DFT results

Calculations on monoclinic Mg4O16Te3W (C2, monoclinic) (-2% biaxial strain parallel to (001)) with DFT (r2SCAN) (remark: doubtful) yield a hole mass (harmonic mean over directions) of 5.771 m_e.

Calculations on orthorhombic Cu2LiS3SeTa (Ima2, orthorhombic) with DFT (r2SCAN) yield an electron effective mass of 1.05 electron masses.

Calculations on LiZrCoSi (P-43m) with DFT (PBEsol) yield a volume of 13.2 Å³ per atom.

Calculations on monoclinic Ag3Al4Ni6Rh3 (Cm, monoclinic) with DFT (r2SCAN) (remark: without LO-TO splitting) yield a highest zone-center phonon of 349 cm⁻¹.

With hybrid DFT (HSE06), we obtain for tetragonal Pb2S2SnTe (I4/mmm, tetragonal) (remark: doubtful: it includes the strain energy of another functional's geometry) a formation energy of -0.41 eV per atom.

With MACE-MPA-0 (machine-learned potential), we obtain for ScTi3N4 (P63/mmc) a lowest optical phonon at the zone centre (negative if imaginary) of 78.72 cm⁻¹.

With rMS-RPBEl, we obtain for monoclinic Ba2Bi2O7 (C2/m, monoclinic) an electron effective mass of 0.66 electron masses.

Calculations on monoclinic LaO8Ta2Y (C2, monoclinic) (biaxially strained by +2% in the (001) plane, cell otherwise fixed) with DFT (r2SCAN) yield a hole mass (harmonic mean over directions) of 1.886 m_e, an energy relative to the unstrained cell of 9.105 meV/atom and a mean in-plane stress, positive in tension of 5.580 GPa.

Calculations on trigonal NbPt2SSe5 (P3m1, trigonal) with HSE06+D3(BJ) yield a density of states within about 0.2 eV of the Fermi level of 0.205 states/eV per atom.

Calculations on tetragonal As2Ga4NP (I-42m, tetragonal) with SOGGA11 yield a volume of 18.8 Å³ per atom.

With hybrid DFT (HSE06), we obtain for monoclinic O8S2Sn (C2/m, monoclinic) a calculated band gap of 4.87 eV.

With hybrid DFT (HSE06), we obtain for tetragonal Ag2NiW3 (P4/mmm, tetragonal) (lattice parameters set to W3Ir2Ni values) an elastic constant C33 of 400.6 GPa, an elastic constant C44 of 170.7 GPa, a Poisson's ratio (Hill average) of 0.376, a longitudinal speed of sound in a polycrystal of 5.050 km/s, a transverse speed of sound in a polycrystal of 2.248 km/s and an elastic Debye temperature of 311.9 K.

Calculations on zincblende CdSe (F-43m, cubic) with HSE06+D3(BJ) yield a calculated band gap of 1.61 eV. In experiments on it, the band gap is 1.7 eV (sphalerite, 300 K, direct).

Calculations on CaMg2S3 (Immm) with DFT (r2SCAN) yield a volume of 19.5 Å³ per atom.

Calculations on cubic AlNiTaW (F-43m, cubic) with hybrid DFT (HSE06) yield a calculated band gap of 0.00 eV.

Calculations on rhombohedral ordered GaAs0.5Sb0.5 (R3m, rhombohedral) (+1% biaxial strain parallel to (10-10)) with DFT (PBEsol) yield a density of states within about 0.2 eV of the Fermi level of 0.033 states/eV per atom, an energy relative to the unstrained cell of 1.693 meV/atom and a mean in-plane stress, positive in tension of 1.153 GPa.